First-principles data

(10-10)-oriented CrPdSb2 surface [#164], 14.1 Å slab
functional: SevenNet-0 (machine-learned potential)
surface formation energy: 0.58 J/m2

(001)-oriented rutile-type silicon(IV) oxide surface, 5.4 Å slab
functional: RPBE
remark: doubtful: it includes the strain energy of another functional's geometry
surface formation energy: 0.65 J/m2
measured: SiO2 (phase not stated): mean surface energy = 0.287 J/m² (surface free energy in vacuo)

(100)-oriented GaB2N3 surface [#44], 6.8 Å slab
functional: rSCAN
remark: doubtful: it includes the strain energy of another functional's geometry
surface formation energy: 1.69 J/m2

(110)-oriented NiCoGeSi surface [#25], 6.7 Å slab
functional: r2SCAN meta-GGA
remark: doubtful: it includes the strain energy of another functional's geometry
surface formation energy: 1.13 J/m2

MoAs2 (molybdenum diarsenide) [#12], (100)-oriented surface, 4.0 Å slab
functional: MACE-MPA-0 (machine-learned potential)
surface formation energy: 1.19 J/m2

(110)-oriented Si2CGe surface [#26], 15.1 Å slab
functional: r2SCAN meta-GGA
remark: doubtful: it includes the strain energy of another functional's geometry
surface formation energy: 0.67 J/m2

(100)-oriented Fe3Mn2 surface [#12], 3.5 Å slab
functional: DFT-LDA
remark: doubtful
surface formation energy: 3.78 J/m2

(100)-oriented NiLaBP surface [#129], 10.1 Å slab
functional: MACE-MPA-0 (machine-learned potential)
surface formation energy: 1.01 J/m2

(111)-oriented L12 SnPd3 surface [#221], 13.8 Å slab
functional: DFT (PBEsol)
surface formation energy: 1.43 J/m2

ThAg2 [P6/mmm], (11-20) surface, 9.6 Å film
functional: DFT (PBEsol)
surface formation energy: 1.49 J/m2

(111)-oriented L12 FeNi3 surface, 4.1 Å slab
functional: DFT (PBE)
surface formation energy: 1.98 J/m2

(001)-oriented anticotunnite sodium monosulfide surface, 12.5 Å slab
functional: RPBE
remark: doubtful: it includes the strain energy of another functional's geometry
surface formation energy: 0.33 J/m2

Ga3AsSb2 [P3m1], (11-20) surface, 6.4 Å film
functional: revPBE
remark: doubtful: it includes the strain energy of another functional's geometry
surface formation energy: 0.41 J/m2

(11-20)-oriented AlBN2 surface [#156], 7.1 Å slab
functional: r2SCAN meta-GGA
surface formation energy: 1.20 J/m2

LiI (lithium iodide) [#225], (001)-oriented surface, 14.8 Å slab
functional: DFT-LDA
remark: doubtful: it includes the strain energy of another functional's geometry
surface formation energy: 0.19 J/m2

(110)-oriented zinc-blende iron mononitride surface, 9.0 Å slab
functional: PET-OMat-S (machine-learned potential)
surface formation energy: 1.37 J/m2